DFT results

Crystal & Case & Method & Magnetic moment [μB/atom] \\
\hline
VCrI6 & sheet & r2SCAN & 0.62 \\